Simulation summary

When B on C's site near the interface of SiO2 on the polar faces of 4H-SiC (1.3 Å into the 4H-SiC from interface 1, the Si face, (0001), of 4H-SiC against SiO2, at a site bonded to 4 Si) is calculated with TASK (remark: one site in one model; shallow levels aren't counted), the q(EF = E_VBM), 4H-SiC is 0.00 e and the stable charge state at the CBM of 4H-SiC is -1 e.